Calculated properties

DFT (r2SCAN) gives monoclinic Pb17PtZr6Ti12O54 [Pm] an average volume per atom of 13.7 Å^3/atom.